Compound  System  Method  Remark  In 1s BE shift (initial state only) vs. mean In BE of the defect-free film [eV]  ΔEB(In 1s, initial state) with respect to the same site in the defect-free cell [eV]
amorphous InGaZnO4 (cooled at 3 K/ps)  In atom (neighbours O at 2.14, 2.14, 2.17, 2.20 and 2.23 Å; nearest metal Zn at 3.13 Å; 2.63 Å from the defect) at interstitial H (charge +1; as a hydroxyl; nearest metals Ga at 2.3 Å, Ga at 2.4 Å, In at 2.6 Å, Ga at 3.0 Å and Ga at 3.0 Å)  r²SCAN  not checked against measurements; a learned potential made the glass; without the cell's charged background, about 0.2 eV higher per unit of positive charge; with the core hole its sign may differ  0.64  0.39